Calculated properties

When a top Al atom (originally bonded to 6 F) carrying 2 acac (the surface has 2 F fewer) on six-coordinate site of α-AlF3(01-12) (1.92 nm² cell) is calculated with r²SCAN+rVV10 (remark: a state may be metastable), the atomic charge of Al from Bader analysis is 2.65 e, the Σq_Bader over the ligands is -1.64 e, the outward shift of the Al atom is -0.01 Å, the shortest bond length between the Al atom and the surface is 1.80 Å and the residual coordination number of the Al atom to the surface is 4.
When Al on Zr's site next to W on Hf's site in HfZrO4 (space group Pc) (polar orthorhombic phase, Hf and Zr in alternate (001) planes, charge -2, spin 3/2, about C1 symmetry, nucleus: Zr with 7 O at 2.05 to 2.24 Å, 3.42 Å from the atom with the most spin) is calculated with r²SCAN on HSE06 geometries (remark: not checked against measurements), the quadrupole interaction constant eQV_zz/h for zirconium-91 is 17.2 MHz.
When F on O's site next to a vacancy of Mg in MgO (space group Fm-3m) (charge +1, spin 1, about Cs symmetry, nucleus: O with 5 Mg at 2.12 to 2.23 Å, with the most spin) is calculated with DD-PBE0 on HSE06 geometries (remark: HSE06, which gave the structure, may spread the hole too far), the isotropic hyperfine interaction with the oxygen-17 nucleus is -26.0 MHz, the anisotropic ¹⁷O hyperfine coupling constant b (A∥ = a + 2b) is -61.3 MHz, the ¹⁷O NQCC is -15.6 MHz and the net unpaired spin inside the atomic Voronoi polyhedron is 0.835 electrons.
When a Zn atom (bonded to 4 O; to 3 O without the defect; 2.46 Å from the defect) at interstitial H (charge -1; as a hydroxyl; nearest metals Zn at 2.3 Å, Zn at 2.4 Å, Zn at 2.5 Å, In at 2.9 Å and Zn at 2.9 Å) in amorphous In-Ga-Zn-O (In:Ga:Zn = 5:1:6) is calculated with HSE06 on r²SCAN geometries (remark: such values missed their lab check; a learned potential made the glass; it may ionize in a larger cell; metals trap two of the electrons, and in HSE06 such forms are almost never as stable as charge +1; includes a lasting rearrangement of the glass), the C_Q (e²qQ/h) of ⁶⁷Zn is 33.0 MHz.
We ran ωB97M-V//ωB97X-D3(BJ) on the gas-phase ion-pair formation e⁻ + SeCl(OtBu) → Se(OtBu)⁺ + Cl⁻ + e⁻ (remark: not checked against measurements) and found that its reaction threshold energy from thermochemistry at 0 K is 7.26 eV.
When the gas-phase dissociative ionization e⁻ + SiMe3(NMe2) → SiMe3 + NMe2⁺ (rearranged) + 2 e⁻ is calculated with B2GP-PLYP-D3(BJ)//ωB97X-D3(BJ) (remark: not checked against measurements), the reaction threshold energy from thermochemistry at 0 K is 9.77 eV.
When gaseous ZnMe(hfac) (name: (hexafluoroacetylacetonato)(methyl)zinc) is calculated with G0W0@ωB97X-D3(BJ)//ωB97X-D3(BJ), the ionisation energy of occupied level 1, counted from the highest, degenerate levels grouped is 10.2 eV.
We ran HSE06 (partly with r²SCAN force constants) + T-matrix and Boltzmann transport on interstitial F in zinc-blende AlAs (space group F-43m) (charge -1, no free-carrier scattering) (remark: the same calculation in r2SCAN missed its lab check on dopants that give free carriers; the defect's scattering is probably a little low) and found that its defect density required to reduce the lattice thermal conductivity by 10% at 300 K is 5.1e+18 cm^-3 and its defect density required to reduce the lattice thermal conductivity by 50% at 300 K is 7.2e+19 cm^-3.
When an O atom (bonded to 4 In; 3.96 Å from the defect) at an O vacancy (charge 0; the missing O was bonded to 3 In; nearest metals In at 1.6 Å, In at 2.0 Å, In at 2.4 Å, Zn at 3.1 Å and In at 3.5 Å) in In-Zn-O in the amorphous phase (In:Zn at. ratio 2:1) is calculated with DFT (r2SCAN) (remark: such values missed their lab check; a learned potential made the glass), the ¹⁷O quadrupole coupling constant (C_Q) is -2.51 MHz and the EFG asymmetry parameter η is 0.06.
When Mn_Cd in zinc-blende CdTe is calculated with DD-RSH-CAM (remark: this method missed its lab check), the stable dopant charge state q (the only one) is 0.00 e.
When oxygen vacancy with 2 incorporated hydrogen atoms near the interface of amorphous La2O3 on amorphous SiO2 (1.8 Å into the amorphous La2O3 from interface 1) is calculated with hybrid DFT (HSE06) (remark: one site in one model; the defect moves or rebonds away from this site; a lower structure may be missing; the passivant doesn't stay bonded at the defect; an unsure charge correction; its depth differs with its charge; not checked against measurements), the Eb (positive = bound) vs. 2 isolated interstitial H atoms 5.5 Å into a-La2O3, EF at the VBM of a-La2O3 is -1.10 eV.
We ran r²SCAN+rVV10 on a free-standing (110) slab of tetragonal (P42/nmc) HfO2 with 8 cation layers (indexed on a 3.6 × 3.6 × 5.2 Å cell, in-plane lattice relaxed, with areas as cut, bare) (remark: not checked against measurements) and found that its CN_eff (cation layer 1 from the higher-E_vac side) is 4.8, its CN_eff (cation layer 2 from the higher-E_vac side) is 6.3, its CN_eff (cation layer 3 from the higher-E_vac side) is 7.0, its CN_eff (cation layer 4 from the higher-E_vac side) is 7.0, its CN_eff (cation layer 5 from the higher-E_vac side) is 7.0 and its CN_eff (cation layer 6 from the higher-E_vac side) is 7.0.